{"formula": "Be2SnSiP4", "sg": "I-4", "xc": "PET-OMat-S (machine-learned potential)", "lowest optical-branch frequency at the BZ center (negative for an imaginary mode) [cm^-1]": 137.0, "direction-averaged lattice contribution to the thermal conductivity at 300 K [W/mK]": 39.71, "κph(300 K) perpendicular to the c axis [W/mK]": 42.57, "c-axis κ_lat at 300 K [W/mK]": 34.01, "lattice thermal conductivity (κxx + κyy + κzz)/3 at 300 K with one isotope per element [W/mK]": 43.57}
{"formula": "Na5PS", "sg": "P4/mmm", "xc": "GGA-PBEsol", "lowest optical-branch frequency at the BZ center (negative for an imaginary mode) [cm^-1]": 87.42}
{"formula": "AgYCaTe3", "sg": "Cmcm", "xc": "PET-OMAD-S+D3(BJ) (machine-learned potential)", "lowest optical-branch frequency at the BZ center (negative for an imaginary mode) [cm^-1]": 39.59}
{"formula": "TiZn2Si", "sg": "P4/mmm", "xc": "PET-OMat-S (machine-learned potential)", "lowest optical-branch frequency at the BZ center (negative for an imaginary mode) [cm^-1]": 146.1}
{"formula": "Ta4WCr", "sg": "P4/mmm", "xc": "GGA-PBEsol", "lowest optical-branch frequency at the BZ center (negative for an imaginary mode) [cm^-1]": 42.64}
{"formula": "Mg5TeSe4", "sg": "Immm", "xc": "r2SCAN meta-GGA", "lowest optical-branch frequency at the BZ center (negative for an imaginary mode) [cm^-1]": 64.83, "one-third of the trace of the high-frequency dielectric tensor": 6.129, "mean long-wavelength refractive index": 2.476}
{"formula": "Ni2CoFe", "sg": "P4/mmm", "case": "+2% biaxial (001) strain at constant perpendicular cell length", "xc": "MACE-MPA-0 (machine-learned potential)", "lowest optical-branch frequency at the BZ center (negative for an imaginary mode) [cm^-1]": 166.9}
{"formula": "HfAg2", "sg": "P4/nmm", "xc": "DFT-LDA", "lowest optical-branch frequency at the BZ center (negative for an imaginary mode) [cm^-1]": 75.42}
{"formula": "Co2AlSi2", "sg": "P-3m1", "case": "+0.75% biaxial strain in the (10-10) plane", "xc": "HSE06 hybrid DFT", "lowest optical-branch frequency at the BZ center (negative for an imaginary mode) [cm^-1]": 226.5}
{"formula": "Mo2Ta2CN", "sg": "Imm2", "xc": "PET-OMat-S (machine-learned potential)", "lowest optical-branch frequency at the BZ center (negative for an imaginary mode) [cm^-1]": 101.0}
{"formula": "Ca3As2P", "sg": "P-62m", "case": "uniaxial [0001] strain of -0.75%", "xc": "r2SCAN meta-GGA", "lowest optical-branch frequency at the BZ center (negative for an imaginary mode) [cm^-1]": 93.43}
{"formula": "InSn3", "sg": "I4/mmm", "xc": "GGA-PBEsol", "lowest optical-branch frequency at the BZ center (negative for an imaginary mode) [cm^-1]": 46.89, "phonon-limited in-plane resistivity ρab at 300 K [μΩ·cm]": 17.17, "c-axis resistivity due to electron-phonon scattering at 300 K [μΩ·cm]": 14.11, "λ": 1.417, "electron MFP at 300 K [nm]": 5.066}